DFT results

1. SrIr2Si2 [I4/mmm], +1.5% uniaxial strain along [100]: r²SCAN length of lattice vector c 10.42 angstrom, crystal density 9.742 g/cc, nearest-neighbor distance averaged over all atoms 2.565 angstrom, minimum distance from Ir to its nearest neighbors 2.393 angstrom, maximum first-shell Ir–neighbour separation r_max 2.420 angstrom, average lateral strain -0.447 %
2. Pb4GeS2Se3 [R-3m], -1% biaxial strain in the (11-20) plane: HSE06 length of lattice vector c 51.46 angstrom, crystal density 7.561 g/cc, nearest-neighbor distance averaged over all atoms 2.925 angstrom, minimum distance from S to its nearest neighbors 2.949 angstrom, maximum first-shell S–neighbour separation r_max 2.982 angstrom, strain perpendicular to the (112̄0) plane 0.713 %
3. BaRh₂Sn [No. 194], -1% biaxial strain parallel to (101̄0): r²SCAN length of lattice vector c 11.08 angstrom, crystal density 7.684 g/cc, nearest-neighbor distance averaged over all atoms 2.776 angstrom, minimum distance from Ba to its nearest neighbors 3.151 angstrom, maximum first-shell Ba–neighbour separation r_max 3.151 angstrom, strain perpendicular to the (101̄0) plane 0.614 %
4. Sc₃FeGa₃Ge₂ [No. 189], -2% biaxial strain parallel to (101̄0): r²SCAN length of lattice vector c 3.880 angstrom, crystal density 6.128 g/cc, nearest-neighbor distance averaged over all atoms 2.555 angstrom, minimum distance from Ga to its nearest neighbors 2.467 angstrom, maximum first-shell Ga–neighbour separation r_max 2.699 angstrom, strain perpendicular to the (101̄0) plane 1.368 %
5. Au₂InBi [No. 123], uniaxial [100] strain of -0.75%: r²SCAN length of lattice vector c 5.803 angstrom, crystal density 12.20 g/cc, nearest-neighbor distance averaged over all atoms 2.902 angstrom, minimum distance from Au to its nearest neighbors 2.902 angstrom, maximum first-shell Au–neighbour separation r_max 2.902 angstrom, average lateral strain 0.343 %
6. CoCuAl [No. 107], uniaxial [100] strain of -1.5%: r²SCAN length of lattice vector c 8.678 angstrom, crystal density 7.180 g/cc, nearest-neighbor distance averaged over all atoms 2.428 angstrom, minimum distance from Cu to its nearest neighbors 2.482 angstrom, maximum first-shell Cu–neighbour separation r_max 2.865 angstrom
7. K₆AsBi [No. 187], +1% biaxial strain parallel to (101̄0): HSE06 length of lattice vector c 10.75 angstrom, crystal density 2.549 g/cc, nearest-neighbor distance averaged over all atoms 3.468 angstrom, minimum distance from Bi to its nearest neighbors 3.464 angstrom, maximum first-shell Bi–neighbour separation r_max 3.994 angstrom, strain perpendicular to the (101̄0) plane -0.669 %
8. Ir₄AuSn₅ [No. 123]: PBEsol (remark: doubtful) length of lattice vector c 16.86 angstrom